First-principles data

We ran DFT (PBEsol) on the (100) facet of Hg4MgSTe4 (No. 119) (6.8 Å film) and found that its electron affinity is 4.36 eV.
When the (010) surface of YScTe3 (P21/m) (4.2 Å film) is calculated with optPBE-vdW, the electron affinity is 4.48 eV.
When the (010) facet of GaInNAs (No. 8) (7.4 Å film) is calculated with DFT (r2SCAN), the electron affinity is 4.42 eV.
When the (11-20) facet of YLaAsSb (No. 160) (6.5 Å film) is calculated with HSE12s, the electron affinity is 3.60 eV.